| compound | symmetry | case | method | result |
|---|---|---|---|---|
| trigonal GaCu₄Mn | P3̄m1, No. 164 | - | DFT (r2SCAN) | spin-spiral stabilization energy relative to the most stable collinear configuration 0.0 meV per magnetic atom; spin-spiral rotation angle per unit length 0 ° per nm; deviation from collinearity of the nearest mutually rotated spins in the spin spiral 0.00 degrees; share of the cost of twisting the spins removed by exchange frustration 100 % |
| CaBiO(PO4) | P21/c | - | r2SCAN+rVV10 | crystal density 5.45 g/cm^3; formation energy with respect to competing phases 34 meV atom⁻¹; atomization energy per atom 5.36 eV per atom |
| tetragonal SnCd₂Sc (112) | P4/mmm, No. 123 | - | r2SCAN+rVV10 | surface energy σ 1.09 J m⁻² |
| Mn3Fe | P4/mmm | (211) surface | DFT (r2SCAN) | surface energy σ 2.15 J m⁻² |